Formula	Space group	System	Method	Remark	Result	experiment
zinc-blende SiGe	F-43m	(110) surface, 21.8 Å film, hydrogen-capped	HSE06@PBE	-	calculated bandgap energy 1.4 eV	Si0.5Ge0.5 (alloy, amorphous): optical gap 1.43 eV (film, hydrogenated a-Si,Ge:H, about 50 at.% Ge, magnetron sputtered, Tauc plot)
CsCl-type CoAl	-	neutral Co vacancy, Al-rich environment, 32 atoms per supercell	GGA-PBE	doubtful: it includes the strain energy of another functional's geometry	formation enthalpy 0.0 eV	-
Ta₂O₅	Pmmn	(010) surface, 19.7 Å thin film	HSEsol	-	ionization energy 6.7 eV	-
Ge4SnSiN8	Pm	-	GGA-PBEsol	-	average bond length from Si to its 4 closest atoms 1.778 Å; average bond length from Sn to its 4 closest atoms 1.989 Å	-